Calculations on intermetallic PdAu2(10-11) surface (R-3m, No. 166) (8.6 Å thick film) with r²SCAN+SOC (remark: doubtful) yield a DOS within ~0.2 eV of E_F of 0.448 states/eV per atom.
With HSE06, we obtain for the (001) face of copper zirconium sulfide Cu4ZrS4 (I-42m, No. 121) (10.7 Å thick film) an ionization potential (IP) of 6.63 eV.
Calculations on neutral V_In in intermetallic Sc3Ir2In3 (P-62m, No. 189) (24-atom host supercell) with HSE06 yield a DOS within ~0.4 eV of E_F of 0.494 states/eV per atom.
With r²SCAN+SOC, we obtain for La2Ru2CGe2 (C2/m) a DOS within ~0.4 eV of E_F of 0.478 states/eV per atom.
With PBEsol, we obtain for SrAu2SnSe3S (P1) a ρ of 6.779 g/cm3, an average nearest-neighbor distance ⟨d_NN⟩ of 2.488 Å, a length of lattice vector a of 6.442 Å, a b-axis length of 6.458 Å, a unit cell dimension c of 6.598 Å and an average distance from Se to its 2 nearest neighbors of 2.511 Å.
Calculations on ordered MgSe0.5Te0.5(110) surface (I-42d, No. 122) (4.4 Å thick film) with HSE06 yield an ionization potential (IP) of 6.70 eV.
With r2SCAN, we obtain for the iron gallium germanide FeGaGe (Fddd, No. 70) a length of lattice vector a of 4.810 Å, a b-axis length of 8.565 Å and a unit cell dimension c of 16.62 Å.
Calculations on a (110) film of intermetallic Nb2IrPd (approximately 8 Å thick, with Ti on the outermost Nb sites) with HSE06 yield an E_vac − E_F of 4.13 eV.
Calculations on intermetallic Y2Rh2Zn(010) surface (Immm, No. 71) (8.7 Å thick film) with r2SCAN yield a surface energy per unit area of 1.52 J/m2.
Calculations on the potassium indium bromide K3In2Br5 (I4/mmm, No. 139) with HSEsol yield a CBM effective mass of 0.36 m₀.
With r²SCAN+D3(BJ), we obtain for Sr substituting for Ba in Ba2Ag3GaAl4 (C222) (1 in 6) a DOS within ~0.4 eV of E_F of 0.505 states/eV per atom.
With PBEsol, we obtain for the (100) face of uranium rhodium germanide URh2Ge2 (P4/nmm, No. 129) (6.2 Å thick film) (remark: not the ground state; doubtful: the cell's symmetry or starting geometry may have kept it from a lower structure) a film thickness (nucleus to nucleus) of 4.661 Å and a shortest interatomic distance of 2.365 Å.
Calculations on the tantalum iridium silicide TaIrSi (Pnma, No. 62) with HSE06 (remark: doubtful: it includes the strain energy of another functional's geometry) yield a heat of formation of -1.00 eV/atom.
Calculations on intermetallic Ti3TaIn2(110) surface (P4/mmm, No. 123) (7.0 Å thick film) with r2SCAN yield a DOS within ~0.2 eV of E_F of 1.285 states/eV per atom.
Calculations on the (001) face of strontium zirconium oxide SrZrO3 (C2/c, No. 15) (11.1 Å thick film) with MS-B86bl yield an ionization potential (IP) of 5.10 eV.
With r²SCAN+D3(BJ)-ATM, we obtain for Ti2Rh (Cmcm) a DOS within ~0.2 eV of E_F of 0.832 states/eV per atom.
Calculations on a (001) film of intermetallic YFe4Sn6 (slab thickness of about 9 Å, indexed in the ordered cell, Sn atoms nearest the surface replaced with Ge) with PBEsol yield an E_vac − E_F of 4.81 eV.
With HSE06, we obtain for K1 Li1 O4 Se1 (Imm2, No. 44) a calculated energy gap of 5.85 eV.
Calculations on neutral Nb_Ta in ordered Ta0.5Nb0.5W3 (Cmmm, No. 65) (32-atom host supercell) with r2SCAN yield an avg. 1NN radial relaxation around the defect (+ outward, − inward) of -0.002 Å and a largest host-atom relaxation distance of 0.006 Å.
Calculations on the nickel copper silicide NiCu2Si (I-4m2, No. 119) with r2SCAN yield a heat of formation of -0.18 eV/atom.
Calculations on FeCo3Pt2Ni6 (Immm) with EAM (force field) yield an aggregate shear-wave velocity V_S of 2.330 km s⁻¹ and a Θ_D (elastic) of 347.0 K.
Calculations on L12 TiIr3 (Pm-3m, No. 221) with OFR2 yield a heat of formation of -0.75 eV/atom.
Calculations on intermetallic Au3Ag4(001) surface (C2/m, No. 12) (12.5 Å thick film) with PBEsol (remark: doubtful) yield a DOS within ~0.2 eV of E_F of 0.254 states/eV per atom.
With optPBE-vdW, we obtain for In substituting for Mn (8-fold site) in La3Mn2Sb3O14 (R-3m) (1 in 4) (remark: doubtful: the moment doesn't fit the electron count, so bands are partly filled on this k-mesh) a net spin magnetization integrated over the cell of 15.55 μB and a maximum site-projected spin moment of 4.436 μB.